Calculated properties

Task: estimate the B3LYP-D4/C-PCM result for TS3 (aqueous Ge–O cleavage by HF2⁻, Ge(OH)3-OGe(OH)3 cluster model of GeO2) (3 further explicit waters, etchant at 1 mol/L, associative path; at this point: Ge-O breaks).
Answer: Ge(central)–O(leaving) bond length 2.912 Å and magnitude of the imaginary frequency ν‡ 52 1/cm

Task: estimate the optB88-vdW//rev-vdW-DF2 result for the reaction CH2OH* → CHOH* + H* on Si-terminated tetragonal WSi2(112) (remark: not checked against measurements; the surface itself rearranges).
Answer: reaction energy for separately adsorbed reactants and products 0.16 eV